Computed values

Crystal	Symmetry	System	Functional	Lowest ω_opt(Γ) (< 0 if imaginary) [1/cm]
InSe	C2/m	-4.5% uniaxial strain along [001], other dimensions held	HSE06+D3	64.55